DFT results

## decomposition CH3OH* → CH3* + OH* at 1.7 (Cp) nm⁻² precoverage on Rh(211), cell cross-section 1.78 nm^2
RPBE//rev-vdW-DF2 results
remark: the layer rearranges into a higher form than its reference, and a lower one may exist; the search may have missed a lower arrangement of the layer
reaction barrier measured from the adsorbed reactant: 1.98 eV
reverse Ea relative to isolated adsorbed products: 2.90 eV
transition-state level on the energy profile, with the gas-phase reactant as zero: 2.03 eV

## amorphous In-Zn-O with In:Zn = 1:5, Zn atom (bonded to 4 O; 2.27 Å from the defect) at interstitial H (charge -1; as a hydroxyl; nearest metals Zn at 2.3 Å, Zn at 2.3 Å, Zn at 2.5 Å, Zn at 2.5 Å and In at 2.6 Å)
HSE06 on r2SCAN geometries results
remark: such values missed their lab check; a learned potential made the glass; it may ionize in a larger cell; metals trap two of the electrons, and in HSE06 such forms are almost never as stable as charge +1
C_Q (e²qQ/h) of ⁶⁷Zn: -6.3 MHz